Measurements on As2O3 (monoclinic, P21/c) find a band gap of 4.0 eV. As2O3 [R3m] was studied in evGW0 from r²SCAN, where its evGW0 direct band gap equals 5.83 eV.